First-principles data

r2SCAN gives Na₃VTe₄ in I4̄3m an elastic constant C44 of 1.45 GPa, a Poisson's ratio (Hill average) of 0.422, a longitudinal speed of sound in a polycrystal of 2.355 km/s, a transverse speed of sound in a polycrystal of 0.865 km/s and an elastic Debye temperature of 93.04 K.